Simulation summary

w-AlN, Ti atom occupying an Al lattice site adjacent to a Zn atom occupying an Al lattice site, charge -1, spin 1/2, about Cs symmetry, nucleus: N with 3 Al at 1.87 Å and 1 Ti at 2.10 Å, 2.1 Å from the atom with the most spin by r²SCAN on HSE06 geometries (remark: in a test radical the isotropic part was over 25% off the all-electron value) => isotropic ¹⁴N hyperfine coupling a -1.49 MHz, axial ¹⁴N hyperfine coupling b (A∥ = a + 2b) 1.15 MHz